compound; space group; system; theory; result
orthorhombic FeF4; Fdd2; temperature: 300; Boltzmann equation in r2SCAN+U; "average phonon linewidth-to-frequency ratio at 300 K from the Boltzmann transport equation with r2SCAN+U 3.34 %; proportion of κ_lat due to intermode phonon tunnelling at 300 K (Boltzmann transport, r²SCAN+U) 11.00 %"
TlCuO; I-4m2; temperature: 300; Boltzmann equation in r2SCAN+U; average phonon linewidth-to-frequency ratio at 300 K from the Boltzmann transport equation with r2SCAN+U 9.10 %